Simulation summary

* beta-tritin tetranitride (P63/m, #176): PET-OMAD-S (machine-learned potential) lowest optical phonon at the zone centre (negative if imaginary) -267.4 cm⁻¹
* Cd3HgZnTe5 (R3m): DFT-PBE lowest optical phonon at the zone centre (negative if imaginary) 18.21 cm⁻¹
* Al2CuCo (Cmme, #67): EAM (force field) (remark: doubtful: it relaxed to a cell whose proportions differ from the given one's by over 8%) lowest optical phonon at the zone centre (negative if imaginary) 102.8 cm⁻¹
* Al2Ga3NP4 (R3m, #160): DFT-PBEsol lowest optical phonon at the zone centre (negative if imaginary) 57.23 cm⁻¹